Calculated properties

- Be4Te3Se (P-4m2), (113) surface: r2SCAN+rVV10 surface energy 0.71 J/m²
- strontium pyrotantalate (111) surface (C2/m): r2SCAN surface energy 0.79 J/m²